compound & symmetry & system & functional & remark & result \\
\hline
ordered Hf$_{0.5}$Zr$_{0.5}$H$_{2}$ & P4/mmm & - & r²SCAN & - & bulk modulus B 148 GPa \\
Ba$_{2}$Ga$_{2}$O$_{6}$Sr & C2/m & - & AM05 & - & calculated minimum direct energy gap 2.601 eV \\
Ba$_{2}$CdS$_{3}$ & Immm & - & v2-sregTM & doubtful & harmonic average of the effective mass of holes over crystal directions 0.823 m_0 \\
NiSn$_{3}$Sr & I4mm & - & r2SCAN+SOC & - & mean density of states in a window of roughly ±0.2 eV centred on E$_{F}$ 0.322 states/eV per atom \\
In$_{6}$Ir & P4/mmm & biaxial ε$_{∥}$ = -1%, (001) plane & PET-OMAD-S (machine-learned potential) & without LO-TO splitting & highest Γ-point phonon frequency 172 1/cm \\
Mo2RuNi & Pmmm & - & HSE06 & - & E$_{form}$ 0.10 eV/atom \\
Al$_{4}$As$_{7}$In$_{4}$N & R3m & P = 1 GPa & HISS & - & atomic volume 23.1 Å^3/atom \\
ordered Ge$_{0.5}$Si$_{0.5}$O$_{2}$ & Cmmm & biaxial ε$_{∥}$ = +2%, (001) plane & HSE06 & - & calculated electronic band gap 4.98 eV \\
Br$_{6}$CaPb$_{2}$ & R$\bar{3}$m & - & r2SCAN+rVV10 & - & E$_{form}$ -1.65 eV/atom \\
CoNiO$_{2}$ & R$\bar{3}$m & - & HSE06 & doubtful: a missing or small moment may come from starting with too little spin, or none & lowest optical-branch frequency at the BZ center (negative for an imaginary mode) 203.1 1/cm \\
FeO$_{6}$Sr$_{2}$Ta & Fm$\bar{3}$m & - & PET-OMat-S (machine-learned potential) & not the ground state & lowest optical-branch frequency at the BZ center (negative for an imaginary mode) -85.31 1/cm \\
Zn2Y2Cu2As3P & Cm & -2% biaxial strain in the (001) plane & GGA-PBEsol & - & atomic volume 18.2 Å^3/atom \\
BaPdAg2 & R-3m & - & LDA & - & lowest optical-branch frequency at the BZ center (negative for an imaginary mode) 49.93 1/cm \\
Hf$_{2}$PtSe$_{8}$Sn & P2/m & ε = +2.4% along [100], all other strain components zero & rVV10 & - & lowest optical-branch frequency at the BZ center (negative for an imaginary mode) -51.60 1/cm \\
AuCu$_{2}$In & I$\bar{4}$m2 & - & r²SCAN & - & atomic volume 15.4 Å^3/atom \\
Ga$_{4}$LuTi$_{2}$ & I4/mmm & uniaxially strained by +1.2% along [001] & HSE12+SOC & - & calculated electronic band gap 0.00 eV \\